Simulation summary

* amorphous SiO2 with 4.1 OH per nm², MoO2Cl2 adsorbed on a full inhibitor layer of ethanol (bound by EtOH + OH* → C2H5O* + H2O; 3.4 per nm²), 1.45 nm² cell: transition-state theory on optB88-vdW//r²SCAN+rVV10 (remark: not checked against measurements; one patch of a glass that a learned potential made; the slab has a lower form; with estimated vibrations) log10 of the molecular desorption rate constant in s⁻¹ at 250 °C 10.9, log10 of the molecular desorption rate constant in s⁻¹ at 400 °C 12.2, log10 of the molecular desorption rate constant in s⁻¹ at 550 °C 12.9
* OH-terminated amorphous Al2O3 (7.2 OH nm⁻²), isopropoxodimethylaluminium adsorbed on a full inhibitor layer of (dimethylamino)trimethylsilane (bound by SiMe3(NMe2) + H* → SiC3H9* + C2H7N; 2.7 per nm²), 1.11 nm² cell: transition-state theory on rev-vdW-DF2//r²SCAN+rVV10 (remark: not checked against measurements; one patch of a glass that a learned potential made; the slab has a lower form; with estimated vibrations) log10 of the molecular desorption rate constant in s⁻¹ at 150 °C 11.6
* a-Si3N4 with 4.3 NH2/nm² and 4.3 NH/nm², (cyclopentadienyl)tris(dimethylamido)hafnium adsorbed on a full inhibitor layer of hexafluoroacetylacetone (enol) (bound by Hhfac + NH2* → C5HO2F6* + NH3; 1.7 per nm²), 1.16 nm² cell: transition-state theory on optB88-vdW//r²SCAN+rVV10 (remark: not checked against measurements; one patch of a glass that a learned potential made; the slab has a lower form; with estimated vibrations) log10 of the molecular desorption rate constant in s⁻¹ at 150 °C 9.4, log10 of the molecular desorption rate constant in s⁻¹ at 250 °C 11.3, log10 of the molecular desorption rate constant in s⁻¹ at 350 °C 12.5
* clean Ru(0001) surface, (1,3-cyclohexadiene)(p-cymene)ruthenium adsorbed on a full inhibitor layer of (dimethylamino)trimethylsilane (bound by SiMe3(NMe2) → SiC5H14N* + ½ H2; 1.9 per nm²), 1.57 nm² cell: transition-state theory on optB88-vdW//r²SCAN+rVV10 (remark: not checked against measurements; with estimated vibrations) log10 of the molecular desorption rate constant in s⁻¹ at 150 °C 11.2, log10 of the molecular desorption rate constant in s⁻¹ at 250 °C 12.7